First-principles data

compound, system, functional, remark, result
4H-SiC, "Be(Si)–Mg(Si) center, hexagonal–hexagonal Si site pair, spin magnetic moment 1 μB at charge -1 and 0 μB at charge -2, in a higher-lying local minimum at charge -2", HISS, "the spin is unsure; such barriers missed their lab check, and real ones can be far lower", "non-radiative electron-capture barrier by Marcus theory, starting from charge state -1 1.72 eV; Marcus barrier for valence-band hole capture by the -2 charge state 0.43 eV"
c-Si, "Sn(Si)–Te(Si) center, overall spin moment 0 μB when the defect charge is +2, 1 μB when it is +1", DD-r²SCAN, "other motions may carry the capture; such barriers missed their lab check, and real ones can be far lower", "non-radiative electron-capture barrier by Marcus theory, starting from charge state +2 1.06 eV"